compound, case, method, remark, result
4H-SiC, "P incorporated on the Si sublattice adjacent to a vacancy on the Si sublattice (PSi–VSi), 4H polytype, charge 0, spin 3/2, on the hexagonal site of Si and the quasi-cubic site of Si, about Cs symmetry, nucleus: P with 4 C at 1.75 to 1.84 Å, part of the defect, 4.91 Å from the atom with the most spin", HSE06, -, net spin on the atom (in its Voronoi cell) 0.008 electrons; net s spin on the atom (in its PAW sphere) -0.002 electrons; net p spin on the atom (in its PAW sphere) -0.007 electrons; net d spin on the atom (in its PAW sphere) 0.013 electrons
a free-standing (-111) film of 2 cation layers cut from monoclinic (P21/c) HfO2, with 4 × (O replaced by 2 F) on each face per 44 Å² cell, HSE06 on r²SCAN+rVV10 geometries, not checked against measurements; it may have no barrier to the lower form; only metastable; the k-mesh can miss a band edge, "electron affinity (from the bulk band edge, mean of both faces) 5.34 eV"